* monoclinic YNiAu (P2<sub>1</sub>/c, No. 14), (001) face, 6.8 Å thick layer: DFT (PBEsol) surface energy σ 1.59 J m⁻²
* Y3Pd2 (R-3), neutral Pd interstitial, 30-atom cell, Y-rich: r2SCAN+D3(BJ)-ATM energy of formation 0.69 eV
* trigonal Sr<sub>3</sub>Zn<sub>2</sub>Ga (P-3m1, No. 164): AM05 calculated band gap E<sub>g</sub> 0.00 eV
* tetragonal Co<sub>5</sub>Si (P4/mmm, No. 123), (110) face, 9.1 Å thick layer: DFT (PBEsol) workfunction 4.84 eV
* monoclinic GaAlP<sub>2</sub> (C2, No. 5), mercury at the aluminum position (Hg<sub>Al</sub>) (site 2 of 3), sublattice concentration 1/9: DFT (PBEsol) substitutional energy 2.19 eV
* triclinic Ni<sub>6</sub>Fe<sub>4</sub>CoPt (P1, No. 1): r2SCAN meta-GGA mass density 9.984 g cm⁻³, average nearest-neighbor distance 2.454 Å, a 4.442 Å, b-axis lattice constant 5.561 Å, c 6.190 Å, average nearest-neighbor distance around Co (CN = 12) 2.514 Å
* tetragonal Ag<sub>2</sub>Zn<sub>2</sub>Sn (P4/mbm, No. 127), (100) face, 11.7 Å thick layer: DFT (PBEsol) workfunction 4.41 eV
* tetragonal MgYPd<sub>2</sub> (P4/mmm, No. 123), neutral missing magnesium atom (v<sub>Mg</sub>), 32-atom cell, chemical potentials of the pure elements: PET-MAD-S 1.6 (machine-learned potential) energy of formation 1.99 eV
* orthorhombic Nb<sub>5</sub>Ge (Cmmm, No. 65): SevenNet-l3i5 (machine-learned potential) (remark: doubtful: it relaxed to a cell whose proportions differ from the given one's by over 8%) softest optical mode frequency at q = 0 (negative if unstable) 65.85 cm-1
* MgRh5Zn4 (P4/mmm): PET-OMAD-S (machine-learned potential) formation energy -0.38 eV atom⁻¹
* rhombohedral Nb<sub>6</sub>Al<sub>7</sub> (R-3m, No. 166): r2SCAN meta-GGA a 10.33 Å, c 27.44 Å
* Ti2VSi2Ge (Cmmm), (010) surface, 10.7 Å film: optB88-vdW workfunction 3.75 eV